First-principles data

Y8TiB12CO2 in P-3m1, trigonal
functional: r2SCAN meta-GGA
net magnetic moment: 0.00 μB per atom

TiNbSn2 in Pmm2, orthorhombic
functional: r2SCAN meta-GGA
net magnetic moment: 0.00 μB per atom

GeRu2O7 in P21/m
functional: r2SCAN+rVV10
net magnetic moment: 0.00 μB per atom

LuZrMnB6 in Pmma
functional: r2SCAN meta-GGA
net magnetic moment: 0.00 μB per atom

SrRu2O4 in Cmmm, orthorhombic
functional: r2SCAN meta-GGA
net magnetic moment: 0.00 μB per atom

KNaBaSrIr6Ge6 in P4mm, tetragonal
functional: r2SCAN meta-GGA
net magnetic moment: 0.00 μB per atom

Fe2PdSn in I4/mmm
functional: r2SCAN meta-GGA
net magnetic moment: 1.42 μB per atom

V(AsO4)F in C2/m, monoclinic
functional: r2SCAN+U+rVV10
net magnetic moment: 0.00 μB per atom

Cs2HgS2 in Cmmm, orthorhombic
functional: r2SCAN+rVV10
net magnetic moment: 0.00 μB per atom

VSbS3 in Pnma
functional: r2SCAN+rVV10
net magnetic moment: 0.40 μB per atom

Mo3CrC3 in Pmm2, orthorhombic
functional: r2SCAN meta-GGA
net magnetic moment: 0.02 μB per atom

VTeF in Cmc21, orthorhombic
functional: r2SCAN+rVV10
net magnetic moment: 0.25 μB per atom

V2ZnSi3 in P4/mmm
functional: r2SCAN meta-GGA
net magnetic moment: 0.00 μB per atom

PtSnO in P4/nmm, tetragonal
functional: r2SCAN+rVV10
net magnetic moment: 0.00 μB per atom

Sn2IrO6 in P21/c, monoclinic
functional: r2SCAN+rVV10
remark: the magnetic order is undecided
net magnetic moment: 0.01 μB per atom

SrYGaTe4 in P4122, tetragonal
functional: r2SCAN meta-GGA
net magnetic moment: 0.00 μB per atom

beryllium silicate in P21/m, monoclinic
functional: r2SCAN meta-GGA
net magnetic moment: 0.00 μB per atom

Ca3NbO5 in C2/m, monoclinic
functional: HSE06 hybrid DFT
net magnetic moment: 0.00 μB per atom

InSnTe in R-3m, rhombohedral
functional: r2SCAN meta-GGA
net magnetic moment: 0.00 μB per atom

CdFe4V2O12 in R3m, rhombohedral
functional: r2SCAN+U
net magnetic moment: 0.00 μB per atom

W4Sb2Se8S3 in R3
functional: optB86b-vdW
net magnetic moment: 0.00 μB per atom

HfNb3S2 in P4mm, tetragonal
functional: MS2
net magnetic moment: 0.00 μB per atom

Ti3TcO8 in C222
functional: r2SCAN meta-GGA
net magnetic moment: 0.00 μB per atom

CuNbO4 in P21/c, monoclinic
functional: r2SCAN meta-GGA
net magnetic moment: 0.00 μB per atom

Ag2CuPO4 in C2/c, monoclinic
functional: r2SCAN+rVV10
remark: the magnetic order is undecided
net magnetic moment: 0.12 μB per atom

LaZr3N5 in R3
functional: r2SCAN meta-GGA
net magnetic moment: 0.00 μB per atom

Lu2Zn2O5 in I41/a, tetragonal
functional: r2SCAN meta-GGA
net magnetic moment: 0.00 μB per atom

SrLa2Al2VO9 in I4/mmm, tetragonal
functional: HSE06 hybrid DFT
remark: the magnetic order is undecided
net magnetic moment: 0.07 μB per atom

LiMnN in Pmn21, orthorhombic
functional: DFT-LDA
remark: the magnetic order is undecided
net magnetic moment: 0.00 μB per atom

CuZnAlSe3 in C2221
functional: r2SCAN meta-GGA
net magnetic moment: 0.00 μB per atom

NiZrN2 in P4/mmm
functional: r2SCAN meta-GGA
net magnetic moment: 0.00 μB per atom

Cu2RuO6 in Pbcn
functional: r2SCAN meta-GGA
net magnetic moment: 0.00 μB per atom